Simulation summary

Pd2MgRb2O6 (C2/m)
functional: r2SCAN
electron effective mass: 1.90 electron masses

InTl3S3 (P2_1/m)
functional: r2SCAN+rVV10
field gradient Vzz (In): 2.42 ×10²¹ V/m²
field gradient's asymmetry (In): 0.87
quadrupole coupling size (In): 45.2 MHz
highest NQR line (In): 7.04 MHz

Sc4GeC2Sb (P-6m2)
functional: r2SCAN
interband ε2 (0.5 eV): 9.2
interband ε2 (0.75 eV): 24
interband ε2 (1 eV): 11
interband ε2 (1.25 eV): 16
interband ε2 (1.5 eV): 20
interband ε2 (2 eV): 16

GaZr5Si3 (P6_3/mcm)
functional: r2SCAN
permittivity at 633 nm (ε1): 5.0
permittivity at 633 nm (ε2): 20